First-principles data

| Formula | Space group | Case | Theory | Remark | Total magnetic moment per atom [Bohr magnetons per atom] | experimental value |
|---|---|---|---|---|---|---|
| CoZnC4N4Se4 | I-4, no. 82 | - | DFT (LDA) | - | 0.21 | - |
| GaPd8Ni2 | C2/m, no. 12 | FM ordering | DFT (LDA) | doubtful: the smearing may have much effect on the result | 0.20 | - |
| Pt2Rh3Co3 | Pmm2, no. 25 | cell parameters taken from Fe3Co3Pt2 | SOGGA | - | 0.93 | - |
| gamma-manganese monosulfide | - | - | HSE12s | not the ground state | 2.50 | - |
| tetragonal monostrontium ruthenate | I4/mcm, no. 140 | - | r2SCAN-L | - | 0.40 | SrRuO3 (orthorhombic perovskite, Pnma): saturation moment per atom = 0.28 μB |
| UGa2 | P6/mmm | - | BEEF-vdW | doubtful: the cell's symmetry or starting geometry may have kept it from a lower structure | 0.90 | saturation moment per atom = 0.903 μB (AlB2 type, single crystal, 4.2 K) |
| TiAgCoCu | Pmmm | on the lattice of TiRhCoCu | mBEEF | doubtful | 0.03 | - |
| SrMnAs2 | I4/mmm | at 1.5 GPa | HISS | - | 0.00 | - |
| Hf2CrRh | P4/mmm | - | DFT (LDA) | - | 0.00 | - |
| Ru2Fe | I4/mmm, no. 139 | - | GAM | - | 0.00 | - |
| RuNiF6 | R-3 | on the lattice of FeNiF6 | AM05 | - | 0.50 | - |
| CoNiZrSi2 | F222 | on the lattice of CoPdZrSi2 | DFT-r2SCAN | - | 0.26 | - |
| InFe2 | P-3m1, no. 164 | - | WC | - | 1.59 | - |
| In4CuMnSc2 | Amm2, no. 38 | - | v2-sregTM | - | 0.33 | - |
| MnPd5Si | P4/mmm | +3.6% biaxial strain in the (001) plane | MS1 | - | 0.61 | - |
| O | P41212 | - | DFT (LDA) | - | 1.00 | - |